At the r2SCAN+rVV10 level, KLiTlCl3 (space group P21/m, #11) shows a minimum Li–Cl interatomic distance of 2.29 Å, a minimum Tl–Cl interatomic distance of 2.91 Å and a minimum K–Cl interatomic distance of 3.07 Å. At the r2SCAN level, Mn2RuAs (space group F-43m, #216) shows a mean atomic volume of 13.8 A^3/atom. According to r2SCAN, Y4GaPSe2 (space group P2/m, #10) has a C46 of 19.6 GPa. According to r2SCAN shifted to the HSE06 gap, ScSbO3 (space group R3m) has a long-wavelength refractive index of 2.07, an ion-clamped dielectric constant of 4.29, a refractive index at a wavelength of 589 nm of 2.13, a Δn(λ → ∞) of 0.086, a Δn at 589 nm of 0.103 and an Abbe number (νd) of 26. According to r2SCAN, Cu2Au2Ge (space group C2/m, #12) has a width of the photon-energy range with hyperbolic dispersion of 0.00 eV and a mean ε2 over 800–2500 nm (interband only, no Drude term) of 34. According to r2SCAN+rVV10, TlCdPuCl6 (space group P-31c, #163) has a formation energy of -1.82 eV atom⁻¹. According to r2SCAN+rVV10, Li2CeSnBr8 (space group P-1, #2) has a lithium electric field gradient (Vzz) of 0.068 ×10²¹ V/m², a lithium electric field gradient (EFG) asymmetry parameter of 0.80, a modulus of the lithium nuclear quadrupole coupling e²Qq/h of 0.065 MHz, a position of the highest-frequency peak in the lithium NQR spectrum of 0.036 MHz, a tin electric field gradient (Vzz) of -6.83 ×10²¹ V/m² and a tin electric field gradient (EFG) asymmetry parameter of 0.80. According to r2SCAN, CaLaCu2Ga2 (space group P-3m1, #164) has a La 5d orbital occupancy per atom of 2.2, a barycentre of the filled part of the La 5d band referenced to the Fermi energy of -2.02 eV, a La 4f orbital occupancy per atom of 0.1, a barycentre of the filled part of the La 4f band referenced to the Fermi energy of -1.45 eV, a Cu 3d orbital occupancy per atom of 9.7 and a barycentre of the filled part of the Cu 3d band referenced to the Fermi energy of -3.03 eV.